First-principles data

A sheet of Sn2Pt2Se3S5 was studied in PBE, where its avg. NN distance rNN equals 2.478 Å, its out-of-plane distance between the outermost atoms equals 3.146 Å, its lattice parameter a equals 7.389 Å, its cell length b equals 12.76 Å, its mean bond length at the S site for 3-fold coordination equals 2.490 Å and its mean bond length at the Se site for 3-fold coordination equals 2.649 Å.

an ordered Hf₀.₅Zr₀.₅(10-10) slab (R-3m) (5.5 Å film) was studied in PBE, where its avg. NN distance rNN equals 2.982 Å, its vertical distance between the film's topmost and bottommost nuclei equals 4.142 Å and its closest atom–atom distance equals 2.955 Å.

Within r2SCAN+D3(BJ), an atomically thin sheet of 3R-NbS₂ (R3m) (2 layers) is found to have an avg. NN distance rNN of 2.472 Å, an out-of-plane distance between the outermost atoms of 9.188 Å and a mean interlayer spacing ⟨d⟩ of 6.082 Å.

Within PBE, a (110) film of TaB (about 11 Å thick, with Zr for the outermost Ta) is found to have an avg. NN distance rNN of 2.290 Å, an out-of-plane distance between the outermost atoms of 9.828 Å and a distance from a substituted site to the nearest host atom in the film of 2.296 Å.

Within PBE, a δ′-NbN(10-10) slab (7.8 Å film) is found to have an avg. NN distance rNN of 2.157 Å, a vertical distance between the film's topmost and bottommost nuclei of 6.457 Å and a closest atom–atom distance of 2.129 Å.

The (11-20) surface of ScAlO3 (R3c) (5.1 Å film) was studied in PBE, where its avg. NN distance rNN equals 1.880 Å, its vertical distance between the film's topmost and bottommost nuclei equals 4.157 Å and its closest atom–atom distance equals 1.784 Å.

a Pt₃Au₂Ag(010) slab (Amm2) (6.9 Å film) was studied in PBEsol, where its avg. NN distance rNN equals 2.653 Å, its vertical distance between the film's topmost and bottommost nuclei equals 5.711 Å and its closest atom–atom distance equals 2.548 Å.

Within PBE, the (001) surface of AuGa (Pnma) (6.5 Å film) is found to have an avg. NN distance rNN of 2.632 Å, a vertical distance between the film's topmost and bottommost nuclei of 5.148 Å and a closest atom–atom distance of 2.627 Å.

Within r2SCAN, a Li₂AuGa(110) slab (F-43m) (8.7 Å film) is found to have an avg. NN distance rNN of 2.596 Å, a vertical distance between the film's topmost and bottommost nuclei of 6.773 Å and a closest atom–atom distance of 2.550 Å.

Within PBE+D3(BJ), an atomically thin sheet of ordered GaSe₀.₅S₀.₅ (P3m1) (3 layers) is found to have an avg. NN distance rNN of 2.419 Å, an out-of-plane distance between the outermost atoms of 20.41 Å and a mean interlayer spacing ⟨d⟩ of 7.835 Å.

a HfSnO₄(010) slab (P2₁/c) (7.2 Å film) was studied in PBEsol, where its avg. NN distance rNN equals 2.003 Å, its vertical distance between the film's topmost and bottommost nuclei equals 6.807 Å and its closest atom–atom distance equals 1.968 Å.

An atomically thin sheet of 1T-SnSe₂ (4 layers) was studied in PBE+D3(BJ), where its avg. NN distance rNN equals 2.726 Å, its out-of-plane distance between the outermost atoms equals 21.27 Å and its mean interlayer spacing ⟨d⟩ equals 6.028 Å.